First-principles data

- Ca2ScPuO6 [P21/c]: r2SCAN effective DOS N_v (T = 300 K) 4.3e+20 per cm³, splitting between the top valence band and the next same-spin band 0.00 eV, energy separation between the spin-up and spin-down valence-band maxima 1.05 eV
- RbMnHP3O10 [C2/c]: r²SCAN+U effective DOS N_v (T = 300 K) 1.5e+20 per cm³, splitting between the top valence band and the next same-spin band 0.11 eV, energy separation between the spin-up and spin-down valence-band maxima 0.96 eV
- Ba₂PtPuO₆ [C2/m]: r2SCAN effective DOS N_v (T = 300 K) 4.5e+19 per cm³, splitting between the top valence band and the next same-spin band 0.52 eV, energy separation between the spin-up and spin-down valence-band maxima 0.24 eV
- C₈H₇CdFO₆ [P1̄]: r²SCAN+rVV10 effective DOS N_v (T = 300 K) 1.5e+21 per cm³, energy spacing of the two uppermost valence bands 0.16 eV